## RhAl intermetallic [P4/mmm]
DFT (r2SCAN) results
density of states within about 0.2 eV of the Fermi energy: 0.255 states/eV per atom
average Fermi velocity: 5.643 10⁵ m/s
intraband plasma frequency ω_p (isotropic average): 4.992 eV
unscreened plasma energy in the basal plane: 4.980 eV
ħω_p,c: 5.016 eV
⟨ρλ⟩ (orientational average): 17.25 10⁻¹⁶ Ω m²

## Mg3YZn4 intermetallic [P4/mmm]
hybrid DFT (HSE06) results
density of states within about 0.2 eV of the Fermi energy: 0.377 states/eV per atom